Formula & Symmetry & System & Functional & Result \\
\hline
Ni3PtRu3Ge4 & P3m1, #156 & neutral Ru-on-Ge antisite (8-fold site), 33-site supercell & HISS & density of electronic states g(E) within roughly 0.4 eV on either side of the Fermi level 0.483 states/eV per atom \\
Bi4Y5S & I4/m, #87 & - & TASK & density of electronic states g(E) within roughly 0.4 eV on either side of the Fermi level 0.229 states/eV per atom \\
PdV2 & Fd-3m, #227 & neutral vanadium-on-Pd antisite, 24-site supercell & r2SCAN & density of electronic states g(E) within roughly 0.4 eV on either side of the Fermi level 0.868 states/eV per atom \\
PtRhGe & F-43m, #216 & neutral Rh-on-Ge antisite, 24-site supercell & r2SCAN & density of electronic states g(E) within roughly 0.4 eV on either side of the Fermi level 0.532 states/eV per atom \\
Al4Zn3La2Mg & C222, #21 & - & optB86b-vdW & density of electronic states g(E) within roughly 0.4 eV on either side of the Fermi level 0.347 states/eV per atom \\
Al2CuSr & R-3m, #166 & - & PBEsol & density of electronic states g(E) within roughly 0.4 eV on either side of the Fermi level 0.585 states/eV per atom \\
Sr2Zn3Ga4Ge & P-4m2 & neutral O interstitial, 30-atom cell & N12 & density of electronic states g(E) within roughly 0.4 eV on either side of the Fermi level 0.316 states/eV per atom \\
RuCo5Al6 & C2/m & Ni substituting for Co (site 1 of 3), 1 in 15 & HSEsol & density of electronic states g(E) within roughly 0.4 eV on either side of the Fermi level 0.128 states/eV per atom \\
Sn2CuPd9 & P4/mmm, #123 & - & PBEsol & density of electronic states g(E) within roughly 0.4 eV on either side of the Fermi level 0.802 states/eV per atom \\
D03 Fe3Ge & - & Sb substituting for Fe (next to 8 Fe), 1 out of 24 & r2SCAN-L & density of electronic states g(E) within roughly 0.4 eV on either side of the Fermi level 0.896 states/eV per atom; spin polarisation near the Fermi level -40.21 %; net μ_spin per cell 48.17 μB; largest single-site spin moment (m_max) 2.638 μB \\
CuCo3 & P3m1, #156 & - & PBEsol & density of electronic states g(E) within roughly 0.4 eV on either side of the Fermi level 0.916 states/eV per atom; spin polarisation near the Fermi level -55.71 %; largest single-site spin moment (m_max) 1.610 μB \\
V2CGe & R3m, #160 & - & HSE06 & density of electronic states g(E) within roughly 0.4 eV on either side of the Fermi level 0.438 states/eV per atom \\
Sc4C2SSe & P-6m2, #187 & Si substituting for C, 1 out of 8 & BLYP & density of electronic states g(E) within roughly 0.4 eV on either side of the Fermi level 0.140 states/eV per atom \\
PdLi2Sb & F-43m, #216 & neutral Li vacancy defect (next to 4 Li and 4 Pd), 32-site supercell & HSE06 & density of electronic states g(E) within roughly 0.4 eV on either side of the Fermi level 0.289 states/eV per atom \\
ZrScN & P3m1, #156 & P substituting for N, 1 out of 9 & LDA & density of electronic states g(E) within roughly 0.4 eV on either side of the Fermi level 0.784 states/eV per atom \\
Al4RhYGe2 & R-3m, #166 & neutral Ge vacancy defect, 32-site supercell & PBEsol & density of electronic states g(E) within roughly 0.4 eV on either side of the Fermi level 0.312 states/eV per atom \\
YMg4Sr3 & P4/mmm, #123 & neutral Mg-on-Sr antisite (next to 8 Mg, 5 Sr and 1 Y), 32-site supercell & HSE06 & density of electronic states g(E) within roughly 0.4 eV on either side of the Fermi level 0.714 states/eV per atom \\
RuMgO4 & I4_1/a, #88 & - & r2SCAN & density of electronic states g(E) within roughly 0.4 eV on either side of the Fermi level 0.250 states/eV per atom; spin polarisation near the Fermi level 59.52 %; largest single-site spin moment (m_max) 1.090 μB \\
AlCoTi & I4mm, #107 & Zr substituting for Ti, 1 out of 9 & LDA & density of electronic states g(E) within roughly 0.4 eV on either side of the Fermi level 0.965 states/eV per atom \\
Sn2Ir & Fm-3m, #225 & - & SCAN & density of electronic states g(E) within roughly 0.4 eV on either side of the Fermi level 0.414 states/eV per atom \\
Zr7CN6 & C2/m, #12 & neutral Zr vacancy defect (site 3 of 4), 42-site supercell & r2SCAN & density of electronic states g(E) within roughly 0.4 eV on either side of the Fermi level 0.271 states/eV per atom \\
VTi2O6 & C222, #21 & - & PBEsol & density of electronic states g(E) within roughly 0.4 eV on either side of the Fermi level 0.327 states/eV per atom; spin polarisation near the Fermi level 67.10 %; largest single-site spin moment (m_max) 0.566 μB \\
Au3AgBi2In2 & Pmmm & - & HSE06 & density of electronic states g(E) within roughly 0.4 eV on either side of the Fermi level 0.344 states/eV per atom \\
Ca2AgAl7 & P4mm & Pb substituting for Ag, 1 in 4 & mBEEF & density of electronic states g(E) within roughly 0.4 eV on either side of the Fermi level 0.239 states/eV per atom \\